Q: What does r2SCAN meta-GGA give for Sc2ZnIn in P4/mmm (+2.25% shear strain between [100] and [001])?
A: The mean distance to the nearest neighbour is 2.914 Å, the shortest distance from Zn to its first shell of neighbours is 2.870 Å and the longest distance from Zn to its first shell of neighbours is 2.917 Å.

Q: What does DFT-LDA give for Mn2OSe in P3m1 (at 1 GPa)?
A: The density of states within about 0.2 eV of the Fermi level is 0.574 states/eV per atom, the mean Fermi velocity is 2.357 10⁵ m/s, the spin polarisation near the Fermi level is 33.44 % and the largest spin moment on one atom is 1.510 μB.

Q: What does WC give for Ta2V3Ge in R-3m?
A: The density of states within about 0.2 eV of the Fermi level is 0.989 states/eV per atom.

Q: What does rVV10 give for Zn2MgCl6 in C2/m (same cell size and shape as MgCd2Cl6)?
A: The calculated smallest direct gap is 3.324 eV.